We ran r2SCAN+rVV10 on a gain peak (mostly the rock of CH3 bonded to N) in the infrared difference spectrum (after less before, reacting groups only, field normal to the surface, 20 cm-1 line width) of the step O-Hf(C5H5)(NMe2)2* → O-HfH(C5H5)(NMe2)* + MeN=CH2 (earlier: HfCp(NMe2)3 binds at O-H and loses NMe2 as HNMe2) on α-cristobalite SiO2(101) with 4.9 single silanols per nm² (1.6 nm² cell) (remark: not checked against measurements; the product may have lower forms) and found that its increase in infrared intensity per cell (equivalent single line of the same height) is 6.6 km/mol.

When a gain peak (mostly the Si-H stretch of SiH bonded to three Si) in the infrared difference spectrum (after less before, reacting groups only, field normal to the surface, 20 cm-1 line width) of the step Si-H* + HfI4 → Si-HfI3* + HI on H/Si(100)-(2×1) at 1 ML coverage (one H on each dimerized Si) (cell area 1.2 nm²) is calculated with r2SCAN+rVV10 (remark: not checked against measurements; this method's intensities are noisy on Si and Ge, and weak ones by twofold or more; the product may have lower forms), the increase in infrared intensity per cell (equivalent single line of the same height) is 5.0 km/mol.